Within PET-OMat-S (machine-learned potential), the ruthenium platinum sulfide RuPtS4 (Cmmm, No. 65) is found to have an energy of formation of -0.13 eV/atom.